DFT results

At the r²SCAN+rVV10 level, copper zinc silicon sulfide (P2₁/m) shows an elastic shear modulus of 24 GPa and an elastic modulus (E) of 62 GPa.

At the the study of a defect (r²SCAN+rVV10, against HSE06's band edges) level, a hydrogen interstitial in PdRb₂Cs₂Te₂Cl₂ (Cmcm) shows a formation energy of the defect with the Fermi level at mid-gap, under growth conditions that favour it of 1.67 eV.